Calculated properties

| formula | space group | case | theory | remark | result |
|---|---|---|---|---|---|
| titanium trialuminide | I4/mmm | B at an interstitial site, energetically preferred site, B with 5 Al and 1 Ti neighbors, B₂H₆ as the B source, H₂ released | r2SCAN | not checked against measurements | solution energy (without zero-point energy) 1.06 eV; solution energy (with zero-point energy) 0.71 eV |
| free-standing (001) slab of polar orthorhombic (Pca21) HfO₂ with 6 cation layers | - | polar axis c, in-plane lattice relaxed, with areas as cut, with 1 × (OH⁻ added on the positive face and H⁺ added on the negative face) per 26 Å² cell | HSE06 on r2SCAN+rVV10 geometries | not checked against measurements; sensitive to the arrangement of H; the k-mesh can miss a band edge | electron affinity (from the bulk band edge, polarization's positive face) 1.45 eV; electron affinity (from the bulk band edge, polarization's negative face) 1.25 eV |
| Al6Re | Cmcm | Al-Re divacancy | PBEsol | not checked against measurements; may depend on the cell's size | binding energy (positive if they attract) (Al vacancy and Re vacancy) 0.50 eV |
| V_O+2H complex in a-InGaZnO (In:Ga:Zn = 10:1:1) | - | average over sites | HSE06 | a learned potential made the glass; not checked against measurements; the RPA puts such levels lower in energy | transition level below conduction band (+2/0) -1.04 eV; transition level below conduction band (+2/0, after any downhill hop at each charge) -0.92 eV |
| BiReO4 | Cmcm | r2SCAN structure, axes a < c < b | r2SCAN with spin–orbit coupling | - | ballistic conductance per area (across the (001) plane) 0.256 ×10¹⁵ S/m²; ballistic conductance per area (across the (100) plane) 0.387 ×10¹⁵ S/m²; ballistic conductance per area (across the (010) plane) 0.0509 ×10¹⁵ S/m²; ballistic conductance per area (across the (110) plane) 0.378 ×10¹⁵ S/m²; ballistic conductance per area (across the (101) plane) 0.419 ×10¹⁵ S/m²; ballistic conductance per area (across the (011) plane) 0.241 ×10¹⁵ S/m² |
| Ti2Ga3 | P4/m | r2SCAN structure | r2SCAN + Boltzmann transport with a constant mean free path | this method missed its lab check; the mean Hall coefficient's sign depends on the scattering that is assumed | ordinary weak-field Hall coefficient at 295 K (negative if electron-like) (field along a) 2.80 ×10⁻¹⁰ m³/C; ordinary weak-field Hall coefficient at 295 K (negative if electron-like) (field along c) -1.01 ×10⁻¹⁰ m³/C; ordinary weak-field Hall coefficient at 295 K (negative if electron-like) (averaged over directions) 1.53 ×10⁻¹⁰ m³/C |
| gaseous ZrCl3(NCO) | - | name: trichloro(isocyanato)zirconium | ωB97M-V//ωB97X-D3(BJ) | - | N 2p share of the orbital emptied by vertical ionization 51 %; O 2p share of the orbital emptied by vertical ionization 28 %; Cl 3p share of the orbital emptied by vertical ionization 17 %; root-mean-square radius of the orbital emptied by vertical ionization 2.1 Å |
| gaseous CHCCHCCF2 | - | 10 Pa in N₂ diluent (100 Pa) | unimolecular rate theory on PBE0-D3(BJ) | the same calculation in ωB97M-V missed its lab check on main-group rates; faster routes may be missing | log10 of an upper bound on the total one-step unimolecular decomposition rate in s⁻¹ (100 °C) -28.0; log10 of an upper bound on the total one-step unimolecular decomposition rate in s⁻¹ (200 °C) -18.5; log10 of an upper bound on the total one-step unimolecular decomposition rate in s⁻¹ (300 °C) -12.3; log10 of an upper bound on the total one-step unimolecular decomposition rate in s⁻¹ (400 °C) -7.9; temperature at which an upper bound on the total one-step unimolecular decomposition rate reaches 0.01 s⁻¹ 610 °C |